Computed values

When barium technetium oxide (Ba2TcO4) (No. 139) (cell parameters taken from Sr2TcO4) is calculated with DFT (PBEsol), the reflectivity at 589 nm is 6.279 %, the real part of the complex refractive index at 589 nm is 1.654, the imaginary refractive index (589 nm) is 0.126, the real part of the complex refractive index at 193 nm is 2.506 and the imaginary refractive index (193 nm) is 0.813.

We ran SCAN+rVV10 on the Sc-Ir-In compound Sc5IrIn4 (No. 123) ((001) plane strained biaxially by -1%) and found that its reflectivity at 589 nm is 50.37 %, its real part of the complex refractive index at 589 nm is 3.244, its imaginary refractive index (589 nm) is 2.852, its real part of the complex refractive index at 193 nm is 0.803 and its imaginary refractive index (193 nm) is 2.392.

We ran r2SCAN meta-GGA on copper scandium tin selenide (CuScSnSe4) (No. 74) and found that its reflectivity at 589 nm is 31.92 %, its real part of the complex refractive index at 589 nm is 3.234, its imaginary refractive index (589 nm) is 1.037, its real part of the complex refractive index at 193 nm is 1.622 and its imaginary refractive index (193 nm) is 2.029.

When LuInSc2Tl4Se8 (No. 12) (under 2 GPa pressure) is calculated with r2SCAN meta-GGA, the reflectivity at 589 nm is 31.95 %, the real part of the complex refractive index at 589 nm is 3.587, the imaginary refractive index (589 nm) is 0.215, the real part of the complex refractive index at 193 nm is 1.241 and the imaginary refractive index (193 nm) is 2.140.

We ran DFT (PBEsol) on tin titanium selenide (SnTiSe4) (No. 112) and found that its reflectivity at 589 nm is 37.13 %, its real part of the complex refractive index at 589 nm is 3.608, its imaginary refractive index (589 nm) is 1.311, its real part of the complex refractive index at 193 nm is 1.553 and its imaginary refractive index (193 nm) is 1.407.

When YAu2GaAl (P4/nmm) is calculated with DFT (PBEsol), the reflectivity at 589 nm is 50.42 %, the real part of the complex refractive index at 589 nm is 2.401, the imaginary refractive index (589 nm) is 2.794 and the imaginary refractive index (193 nm) is 1.911.

We ran r2SCAN meta-GGA on niobium palladium germanide (NbPd3Ge2) (No. 194) and found that its reflectivity at 589 nm is 48.37 %, its real part of the complex refractive index at 193 nm is 1.648 and its imaginary refractive index (193 nm) is 2.174.

We ran DFT (PBEsol) on tantalum cobalt silicide (TaCoSi) (No. 111) and found that its reflectivity at 589 nm is 49.54 %, its real part of the complex refractive index at 589 nm is 4.879, its imaginary refractive index (589 nm) is 2.028 and its imaginary refractive index (193 nm) is 2.890.

When Ga3AlN2Sb2 (No. 6) is calculated with r2SCAN+D3(BJ), the reflectivity at 589 nm is 49.68 %, the real part of the complex refractive index at 589 nm is 2.193, the imaginary refractive index (589 nm) is 2.690, the real part of the complex refractive index at 193 nm is 1.381 and the imaginary refractive index (193 nm) is 1.995.

When titanium aluminum chromium nitride (TiAlCr2N4) (No. 25) (under 4.5 GPa pressure) is calculated with r2SCAN meta-GGA, the reflectivity at 589 nm is 33.48 %, the real part of the complex refractive index at 589 nm is 2.910, the imaginary refractive index (589 nm) is 1.487, the real part of the complex refractive index at 193 nm is 2.274 and the imaginary refractive index (193 nm) is 1.695.

We ran AM05 on scandium carbide (Sc2C) (No. 164) (under 4 GPa pressure) and found that its reflectivity at 589 nm is 39.01 %, its real part of the complex refractive index at 589 nm is 2.515, its imaginary refractive index (589 nm) is 2.035, its real part of the complex refractive index at 193 nm is 1.679 and its imaginary refractive index (193 nm) is 1.964.

We ran r2SCAN meta-GGA on Sr2HfAsO6 (No. 14) and found that its reflectivity at 589 nm is 7.891 %, its real part of the complex refractive index at 589 nm is 1.781, its imaginary refractive index (589 nm) is 0.022, its real part of the complex refractive index at 193 nm is 2.993 and its imaginary refractive index (193 nm) is 0.667.

We ran DFT-LDA on zinc-blende WC and found that its reflectivity at 589 nm is 53.14 %, its real part of the complex refractive index at 589 nm is 3.592, its imaginary refractive index (589 nm) is 3.094, its real part of the complex refractive index at 193 nm is 1.422 and its imaginary refractive index (193 nm) is 2.069.

We ran DFT (PBEsol) on VBAsO (No. 129) and found that its reflectivity at 589 nm is 43.25 %, its real part of the complex refractive index at 589 nm is 3.143, its imaginary refractive index (589 nm) is 2.234, its real part of the complex refractive index at 193 nm is 1.455 and its imaginary refractive index (193 nm) is 1.994.

When WAu5 (P-62m) is calculated with DFT (PBEsol), the reflectivity at 589 nm is 49.39 %, the real part of the complex refractive index at 589 nm is 3.565, the imaginary refractive index (589 nm) is 2.709 and the imaginary refractive index (193 nm) is 2.019.

We ran DFT (PBEsol) on the Ag-Cu-Al compound Ag4CuAl5 (No. 123) and found that its reflectivity at 589 nm is 77.67 %, its real part of the complex refractive index at 589 nm is 1.522, its imaginary refractive index (589 nm) is 4.572 and its imaginary refractive index (193 nm) is 1.737.

When B2 TiRu (under uniaxial strain of -1.5% in the [111] direction) is calculated with SCAN+rVV10, the reflectivity at 589 nm is 59.00 %, the real part of the complex refractive index at 589 nm is 5.858, the imaginary refractive index (589 nm) is 3.180, the real part of the complex refractive index at 193 nm is 0.907 and the imaginary refractive index (193 nm) is 2.958.

When cubic LaGaO3 is calculated with HSE06+BSE, the reflectivity at 589 nm is 15.06 % and the real part of the complex refractive index at 589 nm is 2.268.

When GeZnSi2O6 (No. 156) is calculated with r2SCAN meta-GGA, the reflectivity at 589 nm is 21.20 %, the real part of the complex refractive index at 589 nm is 2.671, the imaginary refractive index (589 nm) is 0.290, the real part of the complex refractive index at 193 nm is 2.221 and the imaginary refractive index (193 nm) is 0.781.

When Hg2Cd2S3Te (P4mm) is calculated with DFT (PBEsol), the reflectivity at 589 nm is 32.31 %, the real part of the complex refractive index at 589 nm is 3.239, the imaginary refractive index (589 nm) is 1.083, the real part of the complex refractive index at 193 nm is 1.565 and the imaginary refractive index (193 nm) is 1.706.

We ran r2SCAN+rVV10 on SnGeSe4 (No. 12) (cell parameters taken from SnPtSe4) and found that its reflectivity at 589 nm is 32.30 %, its real part of the complex refractive index at 589 nm is 3.525, its imaginary refractive index (589 nm) is 0.591, its real part of the complex refractive index at 193 nm is 1.435 and its imaginary refractive index (193 nm) is 2.794.

When CaLaPt2Ni6B2 (No. 191) ((0001) plane strained biaxially by -1%) is calculated with r2SCAN meta-GGA, the reflectivity at 589 nm is 55.07 %, the real part of the complex refractive index at 589 nm is 3.147, the imaginary refractive index (589 nm) is 3.289, the real part of the complex refractive index at 193 nm is 1.360 and the imaginary refractive index (193 nm) is 1.824.

When 4H-ZnS (No. 186) ((11-20) plane strained biaxially by +0.5%) is calculated with G0W0+BSE, the reflectivity at 589 nm is 19.20 % and the real part of the complex refractive index at 589 nm is 2.560. Measurements on unstrained ZnS (phase not stated) find a refractive index of 2.368 (single crystal, at 589.3 nm, 300 K).

We ran r2SCAN meta-GGA on iridium germanide (IrGe) (No. 62) and found that its reflectivity at 589 nm is 44.70 %, its real part of the complex refractive index at 589 nm is 3.353, its imaginary refractive index (589 nm) is 2.303, its real part of the complex refractive index at 193 nm is 2.425 and its imaginary refractive index (193 nm) is 2.561.

We ran r2SCAN meta-GGA on palladium silver phosphide (Pd5AgP) (No. 123) and found that its reflectivity at 589 nm is 56.52 %, its real part of the complex refractive index at 589 nm is 2.535, its imaginary refractive index (589 nm) is 3.290 and its imaginary refractive index (193 nm) is 1.388.

When ZrPd5Ag2 (I4/mmm) is calculated with DFT (PBEsol), the reflectivity at 589 nm is 61.68 %, the real part of the complex refractive index at 589 nm is 3.915, the imaginary refractive index (589 nm) is 4.088 and the imaginary refractive index (193 nm) is 1.840.

When graphite (C) (No. 194) (under uniaxial strain of -0.75% in the [1-100] direction) is calculated with r2SCAN+rVV10, the reflectivity at 589 nm is 27.11 %, the real part of the complex refractive index at 589 nm is 2.510, the imaginary refractive index (589 nm) is 1.206, the real part of the complex refractive index at 193 nm is 0.813 and the imaginary refractive index (193 nm) is 0.648. When unstrained C (graphite, P63/mmc) is measured, the refractive index is 2.5 (at 589 nm).

We ran r2SCAN meta-GGA on Al5NAs2Sb2 (Cm) (at 0.5 GPa) and found that its reflectivity at 589 nm is 28.53 %, its real part of the complex refractive index at 589 nm is 3.273, its imaginary refractive index (589 nm) is 0.244, its real part of the complex refractive index at 193 nm is 1.417 and its imaginary refractive index (193 nm) is 2.473.

When manganese mercury oxide (Mn4HgO5) (No. 87) (cell parameters taken from Cd4HgO5) is calculated with DFT (PBEsol), the reflectivity at 589 nm is 19.18 %, the real part of the complex refractive index at 589 nm is 2.198, the imaginary refractive index (589 nm) is 0.807, the real part of the complex refractive index at 193 nm is 1.647 and the imaginary refractive index (193 nm) is 1.342.

When iridium ruthenium oxide (IrRuO3) (No. 221) is calculated with DFT (PBEsol) (remark: doubtful: two programs disagree under PBEsol), the reflectivity at 589 nm is 78.31 %, the real part of the complex refractive index at 589 nm is 0.780 and the imaginary refractive index (589 nm) is 3.349.

We ran LAK on the Mg-Ta-Ag compound Mg4TaAg5 (No. 123) and found that its reflectivity at 589 nm is 51.89 %, its real part of the complex refractive index at 589 nm is 2.712, its imaginary refractive index (589 nm) is 2.962, its real part of the complex refractive index at 193 nm is 0.957 and its imaginary refractive index (193 nm) is 1.389.

When AgCuF6 (P312) (+2.4% shear strain between [1-100] and [0001]) is calculated with DFT (PBEsol), the reflectivity at 589 nm is 56.01 %, the real part of the complex refractive index at 589 nm is 1.397, the imaginary refractive index (589 nm) is 2.637, the real part of the complex refractive index at 193 nm is 0.926 and the imaginary refractive index (193 nm) is 0.139.